DFT results

* Cs4HgSb2 in R-3m: r²SCAN+rVV10 average QTAIM atomic volume of Cs 46.1 Å^3, average QTAIM atomic volume of Hg 41.0 Å^3, average QTAIM atomic volume of Sb 63.6 Å^3